compound; symmetry; functional; mean atomic volume [A^3/atom]
Mo2Al3Si; C2, no. 5; r2SCAN; 14.6
BaCa7Mn15BeP16; Cm, no. 8; r2SCAN; 19.7
Nd2As3Se; P2_1/m, no. 11; r2SCAN+rVV10; 23.5
ZnAl2P2S; Pca2_1, no. 29; r2SCAN; 20.2
NiPt3Si4; Pm, no. 6; r2SCAN; 14.3
Cs3SbO4; Pmmn, no. 59; r2SCAN+rVV10; 24.6
NaHgZn2InTe5; P2_12_12_1, no. 19; r2SCAN+rVV10; 30.6
PdAg4Au7; P2/m, no. 10; r2SCAN; 17.2